Simulation summary

compound  system  functional  remark  result
SiO2 on Si(001)  Si dangling bond (backed by three Si, a model of the Pb1 centre) near the interface, 0.6 Å into the Si from interface 2, total charge 0, reaction: Si-H + HCl → Si-Cl + H2  r²SCAN+rVV10  one path at one site in one model; not checked against measurements  E_a (forward) 1.02 eV; reverse barrier 1.65 eV; ΔE = E_final − E_initial -0.64 eV
near-interface V_N, Si3N4 on the polar faces of GaN  3.9 Å into the GaN from interface 1, the Ga face, (0001), of GaN against Si3N4, total charge +2, reaction: H in the N vacancy → the vacancy + H on a nearby anion  HISS  one path at one site in one model; a higher saddle may be missing; not checked against measurements  E_a (forward) 2.56 eV
O vacancy near the interface of SiO2 on Si0.75Ge0.25(001) strained to Si  0.1 Å into the amorphous SiO2 from interface 1, total charge 0, reaction: Si-Si + HF → Si-F + H-Si  RPBE  one path at one site in one model; not checked against measurements  E_a (forward) 1.62 eV; reverse barrier 2.42 eV; ΔE = E_final − E_initial -0.80 eV
near-interface N dangling bond with two Si back bonds for Si3N4 on polar-oriented Al0.25Ga0.75N  5.2 Å into the amorphous Si3N4 from interface 1, the metal face, (0001), of Al0.25Ga0.75N against Si3N4, total charge +1, reaction: N-H + H on an anion → bare N + H2  DFT (r2SCAN)  one path at one site in one model; the bonds that change differ from those named; a lower spin state wasn't relaxed; not checked against measurements  E_a (forward) 5.00 eV; reverse barrier 1.31 eV
O vacancy near the interface of SiO2 on the polar faces of 4H-SiC  3.1 Å into the amorphous SiO2 from interface 1, the Si face, (0001), of 4H-SiC against SiO2, total charge 0, reaction: Si-Si + H2 → Si-H + H-Si  RPBE  one path at one site in one model; not checked against measurements  E_a (forward) 1.52 eV; reverse barrier 2.31 eV; ΔE = E_final − E_initial -0.79 eV
Ge•(Si₂Ge) dangling bond near the relaxed Si0.5Ge0.5(001)/SiO2 boundary  0.5 Å into the Si0.5Ge0.5 from interface 2, total charge 0, reaction: Ge• + H2 → Ge-H + H  hybrid DFT (HSE06)  one path at one site in one model; the released atom ends up bonded, not free; this method missed its lab check  E_a (forward) 1.47 eV
missing O atom near the interface of amorphous Al2O3 with amorphous InGa3Zn2O8  0.3 Å into the amorphous InGa3Zn2O8 from interface 1, total charge +2, reaction: H in the O vacancy + H on a nearby anion → the vacancy + H2  hybrid DFT (HSE06)  one path at one site in one model; not checked against measurements  E_a (forward) 2.01 eV; reverse barrier 0.62 eV; ΔE = E_final − E_initial 1.39 eV
normal In-O bond near the interface of a-Al2O3 on a-InGaZnO4  2.0 Å into the amorphous InGaZnO4 from interface 1, total charge 0, reaction: In-O + H2 → In-H + H-O  DFT (r2SCAN)  one path at one site in one model; the bonds that change differ from those named; not checked against measurements  E_a (forward) 0.74 eV; reverse barrier 1.32 eV; ΔE = E_final − E_initial -0.58 eV
O-vacancy defect near the interface of an amorphous SiO2 film on amorphous InGaZnO4 (model #2)  1.2 Å into the amorphous InGaZnO4 from interface 1, total charge 0, reaction: the O vacancy + H2 → 2 H on its cations  r²SCAN+rVV10  one path at one site in one model; not checked against measurements  E_a (forward) 1.14 eV
interface-adjacent O vacancy in the Al2O3/In0.5Ga0.5As(001) heterostructure with a cation-terminated In0.5Ga0.5As surface  0.1 Å into the In0.5Ga0.5As from interface 1, the upper cation-terminated (001) face of In0.5Ga0.5As against Al2O3, total charge +1, reaction: H in the O vacancy → the vacancy + H on a nearby anion  HISS  one path at one site in one model; not checked against measurements  E_a (forward) 1.73 eV; reverse barrier 1.87 eV; ΔE = E_final − E_initial -0.15 eV
a Si dangling bond (backed by two N and one O) near the interface of Si2N2O on Si(001)  3.4 Å into the amorphous Si2N2O from interface 2, total charge 0, reaction: Si• + H2 → Si-H + H  r²SCAN+rVV10  one path at one site in one model; the released atom ends up bonded, not free; not checked against measurements  E_a (forward) 0.79 eV
near-interface Si dangling bond (back bonds: 2 N, 1 O) in Si4O5N2 on Si(001)  1.9 Å into the amorphous Si4O5N2 from interface 1, total charge 0, reaction: Si-H + HF → Si-F + H2  RPBE  one path at one site in one model; not checked against measurements  E_a (forward) 1.70 eV; reverse barrier 2.57 eV; ΔE = E_final − E_initial -0.87 eV
a Si dangling bond (backed by two Si and one O) near the interface of HfO2/SiO2 on Si(001) (model 2)  0.5 Å into the Si from interface 1, the upper (001) face of Si against SiO2, total charge +1, reaction: Si-H + H on an anion → bare Si + H2  hybrid DFT (HSE06)  one path at one site in one model; the reactants have a lower arrangement; this method missed its lab check  E_a (forward) 0.85 eV; ΔE = E_final − E_initial 0.13 eV
V_O near the interface of amorphous HfO2 deposited on monolayer MoS2  1.1 Å into the amorphous HfO2 from interface 1, total charge +1, reaction: H in the O vacancy → the vacancy + H on a nearby anion  HSE06+D3(BJ)  one path at one site in one model; may include a change elsewhere in the stack; not checked against measurements  E_a (forward) 0.93 eV; reverse barrier 0.14 eV; ΔE = E_final − E_initial 0.79 eV
Si3≡Si• dangling bond near the HfO2/Si(001) interface  0.7 Å into the Si from interface 2, the lower (001) face of Si against HfO2, total charge 0, reaction: Si• + HCl → Si-Cl + H  r²SCAN+rVV10  one path at one site in one model; the released atom ends up bonded, not free; not checked against measurements  E_a (forward) 0.04 eV
missing O atom near the interface of amorphous HfO2 with amorphous InGaZn4O7  5.5 Å into the amorphous HfO2 from interface 2, total charge +2, reaction: H in the O vacancy + H on a nearby anion → the vacancy + H2  DFT (r2SCAN)  one path at one site in one model; the H2 is bound to the site; more than one step, with one saddle converged; the reactants have a lower arrangement; not checked against measurements  E_a (forward) 1.65 eV